Computed values

At the r2SCAN+rVV10 level, the ligand transfer F* + Al(CH3)3 → CH3* + AlF(CH3)2, which hands CH3 to a top Hf atom (originally bonded to 6 F) on amorphous HfOF$_2$ (surface unit cell of 1.39 nm²) (remark: not checked against measurements; one site of one small amorphous model) shows an energy of the most stable bound state found, relative to the separated reactants of -2.16 eV and a ΔE (most strongly bound state found → separated products) of 2.39 eV.

At the r2SCAN+rVV10 level, the ligand transfer F* + SiCl4 → Cl* + SiFCl3, which hands Cl to a top Ga atom (originally bonded to 5 F) on 5-coordinated surface site of GaF$_3$ (01$\bar{1}$2) (surface unit cell of 2.01 nm²) (remark: not checked against measurements) shows an energy of the most stable bound state found, relative to the separated reactants of -1.77 eV and a ΔE (most strongly bound state found → separated products) of 1.01 eV.

According to RPBE//r2SCAN+rVV10, the ligand transfer F* + Ga(NMe2)3 → NMe2* + GaF(NMe2)2, which hands NMe2 to a top Zr atom (originally bonded to 6 F) on β-ZrF4(100) (1.54 nm² cell) (remark: not checked against measurements) has an energy of the most stable bound state found, relative to the separated reactants of 0.09 eV and a ΔE (most strongly bound state found → separated products) of 0.13 eV.

At the rev-vdW-DF2//r2SCAN+rVV10 level, the ligand transfer F* + BCl3 → Cl* + BFCl2, which hands Cl to a top Zn atom (originally bonded to 4 F and 1 O) on fluorinated (10$\bar{1}$0)-oriented wurtzite ZnO, fluorine areal density 11.9×10¹⁴ cm⁻² (surface unit cell of 1.34 nm²) (remark: not checked against measurements; the surface is metastable, as it has a lower form) shows an energy of the most stable bound state found, relative to the separated reactants of -1.75 eV and a ΔE (most strongly bound state found → separated products) of 0.67 eV.

According to RPBE//r2SCAN+rVV10, the ligand transfer F* + BCl3 → Cl* + BFCl2, which hands Cl to a top Al atom (originally bonded to 3 N and 3 F) on 3/4-ML F-covered AlN(0001) (ML = one F per top Al) (surface unit cell of 1.33 nm²) (remark: not checked against measurements; the polar slab has an unscreened field) has an energy of the most stable bound state found, relative to the separated reactants of -1.16 eV and a ΔE (most strongly bound state found → separated products) of 0.80 eV.

According to ωB97M-V//r2SCAN+rVV10, the ligand transfer F* + AlCl(CH3)2 → Cl* + AlF(CH3)2, which hands Cl to a top La atom (originally bonded to 9 F; already with 1 Cl in place of as many F) on (0001)-oriented LaF$_3$ surface (surface unit cell of 1.33 nm²) (remark: not checked against measurements) has an energy of the most stable bound state found, relative to the separated reactants of -2.33 eV.

At the ωB97M-V//r2SCAN+rVV10 level, the ligand transfer F* + In(CH3)3 → CH3* + InF(CH3)2, which hands CH3 to a top Hf atom (originally bonded to 6 F) on (100)-oriented HfF$_4$ surface (surface unit cell of 1.52 nm²) (remark: not checked against measurements) shows an energy of the most stable bound state found, relative to the separated reactants of -1.66 eV and a ΔE (most strongly bound state found → separated products) of 2.66 eV.

According to r2SCAN+rVV10, the ligand transfer F* + TiCl4 → Cl* + TiFCl3, which hands Cl to a top Sc atom (originally bonded to 6 F) on ScF$_3$(100) surface at a six-coordinate site (surface unit cell of 1.62 nm²) (remark: not checked against measurements) has an energy of the most stable bound state found, relative to the separated reactants of -1.99 eV and a ΔE (most strongly bound state found → separated products) of 1.82 eV.

According to HSE06-D3(BJ)//r2SCAN+rVV10, the ligand transfer F* + SiBr4 → Br* + SiFBr3, which hands Br to a top Zn atom (originally bonded to 5 F) on ZnF2(110) (1.65 nm² cell) (remark: not checked against measurements) has an energy of the most stable bound state found, relative to the separated reactants of -1.77 eV and a ΔE (most strongly bound state found → separated products) of 0.86 eV.

According to r2SCAN+rVV10, the ligand transfer F* + AlCl2(CH3) → Cl* + AlFCl(CH3), which hands Cl to a top Mg atom (originally bonded to 5 F) on MgF2(110) (1.58 nm² cell) (remark: not checked against measurements) has an energy of the most stable bound state found, relative to the separated reactants of -2.48 eV.

At the RPBE//r2SCAN+rVV10 level, the ligand transfer F* + AlCl(CH3)2 → Cl* + AlF(CH3)2, which hands Cl to a top Ga atom (originally bonded to 3 F and 2 O; already with 1 Cl in place of as many F) on fluorinated β-Ga$_2$O$_3$ (010) surface with an F coverage of 11.6 nm⁻² (surface unit cell of 1.37 nm²) (remark: not checked against measurements; the surface is metastable, as it has a lower form) shows an energy of the most stable bound state found, relative to the separated reactants of -1.17 eV.

At the HSE06-D3(BJ)//r2SCAN+rVV10 level, the ligand transfer F* + BCl3 → Cl* + BFCl2, which hands Cl to a top Cd atom (originally bonded to 7 F) on CdF2(111) (1.50 nm² cell) (remark: not checked against measurements) shows an energy of the most stable bound state found, relative to the separated reactants of -3.09 eV and a ΔE (most strongly bound state found → separated products) of 1.64 eV.